Computed values

Q: What does PBEsol (partly with r2SCAN force constants) + T-matrix and Boltzmann transport give for Re_C in 4H-SiC (4H structure, C(k) site, net charge +1, spin 2S = 2, Re off-center after relaxation, free-carrier scattering omitted, 1E20 defects/cc, isotropic average) (remark: the same calculation in r2SCAN missed its lab check on dopants that give free carriers; the defect's scattering is probably a little low; leaves out scattering by the defect's spin or reorientation; from a small supercell, whose images affect the defect strongly)?
A: The lattice thermal conductivity at 300 K with a boundary scattering length of 20 nm is 21.2 W/m-K, the lattice thermal conductivity at 300 K with a boundary scattering length of 100 nm is 38.9 W/m-K and the lattice thermal conductivity at 300 K with a boundary scattering length of 1000 nm is 55.6 W/m-K.

Task: estimate the r2SCAN + T-matrix and Boltzmann transport result for a vacancy on O's site in ZnInGaO4 (R3m) (ordered model, (1 Zn + 3 In)-coordinated O site, charge +2, no free-carrier scattering, 1e20 defects/cm³) (remark: this method missed its lab check on dopants that give free carriers; the defect's scattering is probably a little low; the real, disordered material conducts heat much less well; a lower structure may have been missed; this charge state may not be the stable one).
Answer: phonon thermal conductivity parallel to the c-axis at T = 300 K 14.7 W/m-K